- VRuMo2O10 (space group P4), neutral Mo vacancy, 28-atom cell: r2SCAN average outward relaxation of the first-neighbor shell around the defect 0.133 Å, maximum host-atom displacement 0.686 Å
- triclinic W<sub>3</sub>MoS<sub>3</sub>Te<sub>5</sub> (space group P1), neutral tellurium vacancy (site 3 of 5), cell size N<sub>atoms</sub> = 24: r2SCAN+rVV10 average outward relaxation of the first-neighbor shell around the defect -0.080 Å, maximum host-atom displacement 0.120 Å
- orthorhombic CaMg<sub>2</sub>S<sub>3</sub> (space group Immm), neutral calcium vacancy, cell size N<sub>atoms</sub> = 30: r2SCAN average outward relaxation of the first-neighbor shell around the defect 0.012 Å, maximum host-atom displacement 0.116 Å
- tetragonal YSc<sub>2</sub>AlC (space group P4/mmm), neutral yttrium vacancy, cell size N<sub>atoms</sub> = 30: r2SCAN average outward relaxation of the first-neighbor shell around the defect 0.074 Å, maximum host-atom displacement 0.186 Å